First-principles data

Calculations on AuSbO3 (C2/m) with r2SCAN meta-GGA yield a mean Bader charge (Au) of 0.52 e, a mean Bader charge (Sb) of 3.03 e and a mean Bader charge (O) of -1.18 e.

Calculations on Mg₂NiIrAs₂ (Ibam) with r2SCAN meta-GGA yield a mean Bader charge (Mg) of 1.63 e, a mean Bader charge (Ni) of -0.13 e, a mean Bader charge (Ir) of -1.05 e and a mean Bader charge (As) of -1.03 e.

Calculations on Hf₃Ni₂IrGa₃ (P-62m) with r2SCAN meta-GGA yield a mean Bader charge (Hf) of 1.64 e, a mean Bader charge (Ni) of -1.37 e, a mean Bader charge (Ir) of -1.63 e and a mean Bader charge (Ga) of -0.19 e.

Calculations on Sr₂Ti₆O₁₁N₂ (Cm) with r2SCAN meta-GGA yield a mean Bader charge (Sr) of 1.68 e, a mean Bader charge (Ti) of 2.26 e, a mean Bader charge (O) of -1.26 e and a mean Bader charge (N) of -1.51 e.

Calculations on Ag6In5Ga (Immm) with r2SCAN meta-GGA yield a mean Bader charge (Ag) of -0.19 e, a mean Bader charge (In) of 0.22 e and a mean Bader charge (Ga) of -0.01 e.

Calculations on Rb₃PtH₅ (P4/mbm) with r2SCAN meta-GGA yield a mean Bader charge (Rb) of 0.80 e, a mean Bader charge (Pt) of -0.22 e and a mean Bader charge (H) of -0.44 e.

With r2SCAN meta-GGA, we obtain for Sr2MgNpS5 (Cmc21) a mean Bader charge (Sr) of 1.56 e, a mean Bader charge (Mg) of 1.68 e, a mean Bader charge (Np) of 2.04 e and a mean Bader charge (S) of -1.37 e.

With r2SCAN meta-GGA, we obtain for NaZnF₄ (P2₁/c) a mean Bader charge (Na) of 0.91 e, a mean Bader charge (Zn) of 1.75 e and a mean Bader charge (F) of -0.66 e.

With r2SCAN meta-GGA, we obtain for LiTlZrF6 (P-31c) a mean Bader charge (Li) of 0.92 e, a mean Bader charge (Tl) of 0.93 e, a mean Bader charge (Zr) of 2.86 e and a mean Bader charge (F) of -0.79 e.

With r2SCAN meta-GGA, we obtain for SrAl₁₂O₁₉ (P6₃/mmc) a mean Bader charge (Sr) of 1.63 e, a mean Bader charge (Al) of 2.58 e and a mean Bader charge (O) of -1.72 e.

Calculations on Ba6Rh2As (C2/m) with r²SCAN+rVV10 yield a mean Bader charge (Ba) of 0.99 e, a mean Bader charge (Rh) of -2.01 e and a mean Bader charge (As) of -1.92 e.

Calculations on Ni₁₂ZnAs₃ (P4/mmm) with r2SCAN meta-GGA yield a mean Bader charge (Ni) of 0.01 e, a mean Bader charge (Zn) of 0.31 e and a mean Bader charge (As) of -0.15 e.

Calculations on Fe2ZnC (R3m) with r2SCAN meta-GGA yield a mean Bader charge (Fe) of 0.57 e, a mean Bader charge (Zn) of 0.00 e and a mean Bader charge (C) of -1.14 e.

With r2SCAN meta-GGA, we obtain for V₆CP₂ (C2/m) a mean Bader charge (V) of 0.84 e, a mean Bader charge (C) of -1.78 e and a mean Bader charge (P) of -1.64 e.

With r2SCAN meta-GGA, we obtain for Mg7Zn2Ga2 (C2/m) a mean Bader charge (Mg) of 1.29 e, a mean Bader charge (Zn) of -2.70 e and a mean Bader charge (Ga) of -1.83 e.

With r²SCAN+rVV10, we obtain for CrW₂Se₄S₂ (Pc) a mean Bader charge (Cr) of 1.33 e, a mean Bader charge (W) of 1.16 e, a mean Bader charge (Se) of -0.57 e and a mean Bader charge (S) of -0.70 e.

With r2SCAN meta-GGA, we obtain for Sr₂Zn₃In (Fmmm) a mean Bader charge (Sr) of 1.36 e, a mean Bader charge (Zn) of -0.60 e and a mean Bader charge (In) of -0.92 e.

Calculations on Ba₃Fe₂NbO₉ (P-3m1) with r²SCAN+U yield a mean Bader charge (Ba) of 1.58 e, a mean Bader charge (Fe) of 1.94 e, a mean Bader charge (Nb) of 2.79 e and a mean Bader charge (O) of -1.27 e.

With r²SCAN+U, we obtain for NaTlWF6 (P-31c) a mean Bader charge (Na) of 0.91 e, a mean Bader charge (Tl) of 0.93 e, a mean Bader charge (W) of 2.73 e and a mean Bader charge (F) of -0.76 e.

Calculations on Sc₂OSe₂ (C2/m) with r2SCAN meta-GGA yield a mean Bader charge (Sc) of 1.92 e, a mean Bader charge (O) of -1.30 e and a mean Bader charge (Se) of -1.27 e.

Calculations on Ni4GeSb (Cmcm) with r2SCAN meta-GGA yield a mean Bader charge (Ni) of -0.12 e, a mean Bader charge (Ge) of 0.17 e and a mean Bader charge (Sb) of 0.30 e.

Calculations on K2BeF4 (Pnma) with r2SCAN meta-GGA yield a mean Bader charge (K) of 0.90 e, a mean Bader charge (Be) of 1.77 e and a mean Bader charge (F) of -0.89 e.

Calculations on trirutile CoSb₂O₆ with r²SCAN+U yield a mean Bader charge (Co) of 1.47 e, a mean Bader charge (Sb) of 3.10 e and a mean Bader charge (O) of -1.28 e.

With r²SCAN+rVV10, we obtain for CdBeTe₂ (Pmc2₁) a mean Bader charge (Cd) of 0.58 e, a mean Bader charge (Be) of 1.55 e and a mean Bader charge (Te) of -1.07 e.